First-principles data

SrV4O9 [P4/n]
functional: harmonic phonons (r2SCAN+U, with PBEsol+U's Born charges)
lowest optical phonon at Γ (negative if imaginary) by r2SCAN+U: 99 cm⁻¹
highest phonon at Γ without the LO shift by r2SCAN+U: 1035 cm⁻¹
lowest phonon among the waves that double the cell (negative if imaginary) by r2SCAN+U: 38 cm⁻¹
most imaginary phonon (negative, or 0 if there is none) by r2SCAN+U: 0 cm⁻¹
top of the phonon spectrum by r2SCAN+U: 1072 cm⁻¹
mean phonon frequency by r2SCAN+U: 399 cm⁻¹

Ba2Tm2Zn8O13 [Cm]
functional: hybrid DFT (HSE06)
density: 6.32 g/cm³
energy above competing phases: 48 meV/atom

CrB-type ZrPd
functional: revTPSS
volume: 19 Å³ per atom

GaAlN2 [Pna21]
functional: hybrid DFT (HSE06)
theoretical band gap: 4.4 eV